Simulation summary

Q: What does r2SCAN+rVV10 give for ordered Cs0.5K0.5PS3 (space group #5)?
A: The heat of formation is -0.81 eV atom⁻¹.

Q: What does r2SCAN+rVV10 give for ZrSbSe2 (space group #164)?
A: The heat of formation is -1.14 eV atom⁻¹.

Q: What does r2SCAN+rVV10 give for Ac2GeBr2 (space group #166)?
A: The heat of formation is -1.71 eV atom⁻¹.

Q: What does r2SCAN+rVV10 give for KAuSe (space group #63)?
A: The heat of formation is -0.80 eV atom⁻¹.